We ran DFT (PBEsol) on GaN (wurtzite), Ca content 8.33% and Hf content 8.33% of cation sites (film orientation (0001), +2% biaxial strain, Ga40Ca4Hf4N48 simulation cell, one quasi-random structure) (remark: the same calculation in r2SCAN+rVV10 missed its lab check) and found that its optical permittivity perpendicular to c is 6.31 and its optical permittivity along c is 6.45.

When wurtzite AlN with Ga on 16.7% of the cation sites and Y on 16.7% of the cation sites (stress-free, one quasi-random Al32Ga8Y8N48 cell) is calculated with HSE06 hybrid DFT (remark: the same calculation in r2SCAN+rVV10 missed its lab check), the optical permittivity perpendicular to c is 4.73 and the optical permittivity along c is 4.83.

When AlN (wurtzite), Zn content 4.17% and Ge content 4.17% of cation sites (stress-free, Al44Zn2Ge2N48 SQS supercell, one configuration) is calculated with HSE06 hybrid DFT (remark: the same calculation in r2SCAN+rVV10 missed its lab check), the optical permittivity perpendicular to c is 4.22 and the optical permittivity along c is 4.40.

We ran DFT (PBEsol) on GaN (wurtzite), Si content 6.25% of cation sites, compensating cation vacancies 2.08% of cation sites (stress-free, Ga44Si3N48 SQS supercell, one configuration) (remark: the same calculation in r2SCAN+rVV10 missed its lab check) and found that its optical permittivity perpendicular to c is 5.75 and its optical permittivity along c is 5.93.

We ran DFT-LDA on AlN (wurtzite), Zn content 4.17% and Sn content 4.17% of cation sites (stress-free, Al44Zn2Sn2N48 SQS supercell, one configuration) (remark: the same calculation in r2SCAN+rVV10 missed its lab check) and found that its optical permittivity perpendicular to c is 4.64 and its optical permittivity along c is 4.87.

When wurtzite AlN with 16.7% Y on the cation sublattice (stress-free, Al40Y8N48 SQS supercell, one configuration) is calculated with HSE06 hybrid DFT (remark: the same calculation in r2SCAN+rVV10 missed its lab check), the optical permittivity perpendicular to c is 4.56 and the optical permittivity along c is 4.70.

We ran DFT (PBEsol) on wurtzite AlN with 27.1% Sc on the cation sublattice (film orientation (0001), 0% biaxial strain, Al35Sc13N48 simulation cell, one quasi-random structure) (remark: the same calculation in r2SCAN+rVV10 missed its lab check) and found that its optical permittivity perpendicular to c is 5.25 and its optical permittivity along c is 5.53.

We ran r2SCAN+rVV10 on hexagonal wurtzite GaN with a cation-site Mg fraction of 8.33% and an anion-site O fraction of 8.33% (stress-free, Ga44Mg4N44O4 SQS supercell, one configuration) (remark: this method missed its lab check) and found that its optical permittivity perpendicular to c is 5.19 and its optical permittivity along c is 5.33.

When wurtzite GaN with Sc on 41.7% of the cation sites, with the dopants filling adjacent basal planes in turn (stress-free, Ga28Sc20N48 cell) is calculated with DFT-LDA (remark: the same calculation in r2SCAN+rVV10 missed its lab check), the optical permittivity perpendicular to c is 6.35 and the optical permittivity along c is 6.38.

We ran r2SCAN+rVV10 on wurtzite Al0.67Sc0.33N with Mg on 8.33% of the cation sites and Hf on 8.33% of the cation sites (stress-free, one quasi-random Al24Sc16Hf4Mg4N48 cell) (remark: this method missed its lab check) and found that its optical permittivity perpendicular to c is 5.21 and its optical permittivity along c is 5.57.

When hexagonal wurtzite AlN with a cation-site Hf fraction of 4.17% and an anion-site C fraction of 4.17% (stress-free, Al46Hf2C2N46 SQS supercell, one configuration) is calculated with DFT-LDA (remark: the same calculation in r2SCAN+rVV10 missed its lab check), the optical permittivity perpendicular to c is 4.72 and the optical permittivity along c is 5.02.

When AlN (wurtzite), In content 12.5% and La content 12.5% of cation sites (stress-free, Al36In6La6N48 SQS supercell, one configuration) is calculated with r2SCAN meta-GGA (remark: the same calculation in r2SCAN+rVV10 missed its lab check), the optical permittivity perpendicular to c is 5.20 and the optical permittivity along c is 5.35.

We ran r2SCAN+rVV10 on AlN (wurtzite), Mg content 16.7% and Si content 16.7% of cation sites (film orientation (0001), 0% biaxial strain, Al32Mg8Si8N48 simulation cell, one quasi-random structure) (remark: this method missed its lab check) and found that its optical permittivity perpendicular to c is 4.24 and its optical permittivity along c is 4.42.

We ran DFT-LDA on wurtzite AlN with Be on 12.5% of the cation sites and Hf on 12.5% of the cation sites (stress-free, one quasi-random Al36Be6Hf6N48 cell) (remark: the same calculation in r2SCAN+rVV10 missed its lab check) and found that its optical permittivity perpendicular to c is 5.06 and its optical permittivity along c is 5.36.

When hexagonal wurtzite AlN with a cation-site Mg fraction of 2.08% and an anion-site O fraction of 2.08% (stress-free, Al47MgN47O SQS supercell, one configuration) is calculated with r2SCAN+rVV10 (remark: this method missed its lab check), the optical permittivity perpendicular to c is 4.16 and the optical permittivity along c is 4.35.

We ran r2SCAN+rVV10 on wurtzite AlN with In on 8.33% of the cation sites ((0001) film at -2% biaxial strain, one quasi-random Al44In4N48 cell) (remark: this method missed its lab check) and found that its optical permittivity perpendicular to c is 4.33 and its optical permittivity along c is 4.58.

When wurtzite AlN with 25% Sc on the cation sublattice (stress-free, Al36Sc12N48 SQS supercell, one configuration) is calculated with DFT (PBEsol) (remark: the same calculation in r2SCAN+rVV10 missed its lab check), the optical permittivity perpendicular to c is 5.20 and the optical permittivity along c is 5.48.

We ran r2SCAN meta-GGA on wurtzite ZnO with Y on 8.33% of the cation sites and compensating vacancies on 4.17% of the cation sites (stress-free, one quasi-random Zn42Y4O48 cell) (remark: the same calculation in r2SCAN+rVV10 missed its lab check) and found that its optical permittivity perpendicular to c is 4.18 and its optical permittivity along c is 4.24.

When wurtzite AlN with Mg on 8.33% of the cation sites and Si on 8.33% of the cation sites (stress-free, one quasi-random Al40Mg4Si4N48 cell) is calculated with DFT (PBEsol) (remark: the same calculation in r2SCAN+rVV10 missed its lab check), the optical permittivity perpendicular to c is 4.58 and the optical permittivity along c is 4.82.

When wurtzite GaN with 8.33% Gd on the cation sublattice (stress-free, Ga44Gd4N48 SQS supercell, one configuration) is calculated with r2SCAN+rVV10 (remark: this method missed its lab check), the optical permittivity perpendicular to c is 5.65 and the optical permittivity along c is 5.79.

When wurtzite GaN with 16.7% Lu on the cation sublattice (film orientation (0001), +1% biaxial strain, Ga40Lu8N48 simulation cell, one quasi-random structure) is calculated with r2SCAN+rVV10 (remark: this method missed its lab check), the optical permittivity perpendicular to c is 5.70 and the optical permittivity along c is 5.80.

We ran DFT-LDA on AlN (wurtzite), Ca content 12.5% and Hf content 12.5% of cation sites (stress-free, Al36Ca6Hf6N48 SQS supercell, one configuration) (remark: the same calculation in r2SCAN+rVV10 missed its lab check) and found that its optical permittivity perpendicular to c is 5.16 and its optical permittivity along c is 5.43.

We ran r2SCAN+rVV10 on wurtzite GaN with Mg on 4.17% of the cation sites and Ta on 2.08% of the cation sites (stress-free, one quasi-random Ga45Mg2TaN48 cell) (remark: this method missed its lab check) and found that its optical permittivity perpendicular to c is 5.43 and its optical permittivity along c is 5.61.

When wurtzite GaN with Sc on 50% of the cation sites ((0001) film at +3% biaxial strain, one quasi-random Ga24Sc24N48 cell) is calculated with r2SCAN+rVV10 (remark: this method missed its lab check), the optical permittivity perpendicular to c is 6.10 and the optical permittivity along c is 6.41.